Within r²SCAN ΔSCF, a metal with a share of the trapped electrons at an O vacancy holding one H (charge -1; with two electrons trapped on metals) in reduced-density amorphous InGaZnO4 (ρ = 5.53 g cm⁻³) (remark: not checked against measurements; a learned potential made the glass; without the cell's charged background, about 0.2 eV higher per unit of positive charge; some sites may ionize in a larger cell; some sites aren't minima in HSE06; some sites include a lasting rearrangement of the glass; most sites are probably less stable than at charge +1) is found to have a core-level Zn 2p binding-energy shift (relative to its element's mean in the defect-free film, lowest of 10 sites where that is Zn) of -0.65 eV and a core-level Zn 2p binding-energy shift (relative to its element's mean in the defect-free film, highest of 10 sites where that is Zn) of 0.66 eV.